First-principles data

When Al2PAs (P-4m2) is calculated with PET-OMAD-S+D3(BJ) (machine-learned potential), the volume is 21.1 Å³ per atom.
We ran DFT (PBEsol) on magnesium zinc selenide (MgZn2Se3) (Imm2) and found that its volume is 23.5 Å³ per atom.